Calculated properties

harmonic transition-state theory on optB88-vdW//rev-vdW-DF2 predicts that the reaction HCOOH* → CHOH* + O* on Ru(0001) precovered with 5.9 Cl per nm² (1.02 nm² cell) (remark: the same calculation in rev-vdW-DF2 missed its lab check on clean surfaces' barriers; an adsorbed state may be short-lived) has a log10 of the backward rate constant in s⁻¹ (300 °C, per site at unit coverages) of 4.9.